DFT results

Calculations on the reaction HfCp(NMe2)3 → Hf(C5H5)(NMe2)2* + NMe2* (HfCp(NMe2)3 = (cyclopentadienyl)tris(dimethylamido)hafnium) at a full inhibitor layer of 1-hexyne (bound by BuCCH → C6H9* + ½ H2; 6.3 per nm²) on Ru(0001) (clean surface) (1.57 nm² cell) with rev-vdW-DF2//r2SCAN+rVV10 (remark: not checked against measurements; a surface atom is drawn up, over an unknown barrier; from a constrained structure, not a true saddle) yield a transition-state energy (relative to the separated reactants) of 9.32 eV, an activation barrier (from the adsorbed state) of 9.85 eV and a shift of the transition-state energy by the inhibitor (inhibited less uninhibited surface, each at its best site) of 11.09 eV.
With rev-vdW-DF2//r2SCAN+rVV10, we obtain for the reaction Ru(tmm)(CO)3 → Ru(tmm)(CO)2* + CO (Ru(tmm)(CO)3 = tricarbonyl(trimethylenemethane)ruthenium) at a full inhibitor layer of butanal (bound by butanal → C4H8O*; 0.9 per nm²) on a-Si<sub>3</sub>N<sub>4</sub> surface bearing 4.3 NH<sub>2</sub> groups and 4.3 NH groups per nm² (1.16 nm² cell) (remark: not checked against measurements; an unconfirmed saddle; its edge-sharing tetrahedra may be unusually reactive; one patch of a glass that a learned potential made; the slab has a lower form) a transition-state energy (relative to the separated reactants) of 1.01 eV, an activation barrier (from the adsorbed state) of 1.64 eV and a shift of the transition-state energy by the inhibitor (inhibited less uninhibited surface, each at its best site) of 0.02 eV.
Calculations on the reaction O-H* + HfCl4 → O-HfCl3* + HCl at a full inhibitor layer of (dimethylamino)trimethylsilane (bound by SiMe3(NMe2) + H* → SiC3H9* + C2H7N; 2.5 per nm²) on amorphous Si2N2O with 1.7 NH2, 3.4 OH and 3.4 NH per nm² (1.18 nm² cell) with rev-vdW-DF2//r2SCAN+rVV10 (remark: not checked against measurements; from a constrained structure, not a true saddle; its edge-sharing tetrahedra may be unusually reactive; one patch of a glass that a learned potential made; the slab has a lower form) yield a transition-state energy (relative to the separated reactants) of 1.87 eV, an activation barrier (from the adsorbed state) of 2.14 eV and a shift of the transition-state energy by the inhibitor (inhibited less uninhibited surface, each at its best site) of 2.61 eV.
With rev-vdW-DF2//r2SCAN+rVV10, we obtain for the reaction N-H* + MoOCl4 → N-MoCl4(OH)* on AlN(0001) with every outermost Al atom capped, 75% by NH<sub>2</sub> and 25% by NH<sub>3</sub> (1.00 nm² cell) (remark: r2SCAN+rVV10 missed its lab check on barriers; other bonds change too; the polar slab has an unscreened field) a transition-state energy (relative to the separated reactants) of 0.45 eV.
With rev-vdW-DF2//r2SCAN+rVV10, we obtain for the reaction [C6H5N]H* + HfCl4 → [C6H5N]HfCl3* + HCl at a full inhibitor layer of aniline (bound by aniline + OH* → C6H6N* + H2O; 3.6 per nm²) on wurtzite CoO(0001) with 5.7 bridging OH per nm² (a model of cobalt's native oxide) (1.40 nm² cell) (remark: not checked against measurements; from a constrained structure, not a true saddle; the products lie above the transition state; this method nearly closes the oxide's gap) a transition-state energy (relative to the separated reactants) of 1.32 eV.
Calculations on the reaction [C4H9O3P]H* + MoCl5 → [C4H9O3P]MoCl4* + HCl at a full inhibitor layer of butylphosphonic acid (bound by BuPO3H2 + OH* → PC4H10O3* + H2O; 3.4 per nm²), less one molecule per cell, on a-TiO<sub>2</sub> (4.1 OH/nm²) (1.46 nm² cell) with HSE06-D3(BJ)//r2SCAN+rVV10 (remark: not checked against measurements; from a constrained structure, not a true saddle; one patch of a glass that a learned potential made; the products lie above the transition state; the reference layer relaxed to a lower form) yield a transition-state energy (relative to the separated reactants) of -0.68 eV.
With rev-vdW-DF2//r2SCAN+rVV10, we obtain for the reaction O-H* + WF6 → O-WF5* + HF on a-Al<sub>2</sub>O<sub>3</sub> (7.2 OH/nm²) (1.11 nm² cell) (remark: r2SCAN+rVV10 missed its lab check on barriers; a higher saddle may lie on the way; one patch of a glass that a learned potential made; other bonds change too; the slab has a lower form) a transition-state energy (relative to the separated reactants) of -0.47 eV.
With rev-vdW-DF2//r2SCAN+rVV10, we obtain for the reaction O-H* + HfCp2Cl2 → O-Hf(C5H5)Cl2* + CpH (HfCp2Cl2 = dichlorobis(cyclopentadienyl)hafnium) at a full inhibitor layer of butanethiol (bound by BuSH + OH* → C4H9S* + H2O; 3.3 per nm²) on a-HfO<sub>2</sub> (6.7 OH/nm²) (1.19 nm² cell) (remark: not checked against measurements; a surface atom is drawn up, over an unknown barrier; from a constrained structure, not a true saddle; one patch of a glass that a learned potential made) a transition-state energy (relative to the separated reactants) of 1.49 eV, an activation barrier (from the adsorbed state) of 2.23 eV and a shift of the transition-state energy by the inhibitor (inhibited less uninhibited surface, each at its best site) of 1.91 eV.
Calculations on the reaction Si-O + H2O → Si-OH + H-O of one molecule with one Si-O bond in organosilicate glass (SiCOH) with CH3/Si = 1/3 (Si<sub>30</sub>C<sub>10</sub>O<sub>55</sub>H<sub>30</sub> model) (at one 1.6 Å bond picked as typical, with the attacked Si bonded to 4 O, and the leaving O to 2 Si at an angle of 145° to the bond) with r2SCAN+rVV10 (remark: barely checked against measurements; the glass is a bond-switching model; probably about 0.2 eV too low, to judge by coupled cluster on molecules) yield a transition-state energy (relative to the free gas and the empty glass) of 1.18 eV and an activation barrier (from the molecule's lowest state beside the bond) of 1.55 eV.
Calculations on the reaction Ru(tmm)(CO)3 → Ru(tmm)(CO)2* + CO* (Ru(tmm)(CO)3 = tricarbonyl(trimethylenemethane)ruthenium) at a full inhibitor layer of hexanethiol (bound by HexSH → C6H13S* + ½ H2; 5.6 per nm²) on bare TiN(100) surface (1.78 nm² cell) with optB88-vdW//r2SCAN+rVV10 (remark: not checked against measurements; from a constrained structure, not a true saddle; other bonds change too) yield a transition-state energy (relative to the separated reactants) of 6.91 eV and a shift of the transition-state energy by the inhibitor (inhibited less uninhibited surface, each at its best site) of 7.48 eV.
With r2SCAN+rVV10, we obtain for the reaction Si-O + HCl → Si-Cl + H-O of one molecule with one Si-O bond in amorphous SiO<sub>2</sub> network averaging 1/6 OH group per Si atom (model stoichiometry Si<sub>36</sub>O<sub>75</sub>H<sub>6</sub>) (at one 1.59 Å bond picked as typical, with the attacked Si bonded to 4 O, and the leaving O to 2 Si at an angle of 172° to the bond) (remark: barely checked against measurements; the glass is a bond-switching model; probably about 0.2 eV too low, to judge by coupled cluster on molecules; the attacked bond doesn't fully break) a transition-state energy (relative to the free gas and the empty glass) of 1.53 eV and an activation barrier (from the molecule's lowest state beside the bond) of 1.44 eV.
Calculations on the reaction Ru(EtCp)2 → Ru(EtCp)* + EtCp* (Ru(EtCp)2 = bis(ethylcyclopentadienyl)ruthenium) at a full inhibitor layer of ethanol (bound by EtOH → C2H5O* + ½ H2; 6.7 per nm²) on W(110) (clean surface) (1.48 nm² cell) with rev-vdW-DF2//r2SCAN+rVV10 (remark: not checked against measurements; from a constrained structure, not a true saddle; the inhibitors move aside, over an unknown barrier) yield a transition-state energy (relative to the separated reactants) of 7.15 eV, an activation barrier (from the adsorbed state) of 7.72 eV and a shift of the transition-state energy by the inhibitor (inhibited less uninhibited surface, each at its best site) of 10.03 eV.